Calculated properties

Compound	Symmetry	Method	Result
D022 zirconium trialuminide	-	PET-OMAD-S (machine-learned potential)	volume 17.3 Å^3/atom
Sr2GaVO6	Fm-3m, No. 225	DFT-PBEsol	m_e* 1.55 m_e
CSiO4	F-43m, No. 216	DFT-PBEsol	isotropic aggregate V_P 11.38 km s⁻¹; S-wave velocity of the polycrystalline material 5.735 km s⁻¹; Θ_D (elastic) 806.4 K
NaBiO2	R-3m, No. 166	DFT (LDA)	ΔE_f -1.15 eV/atom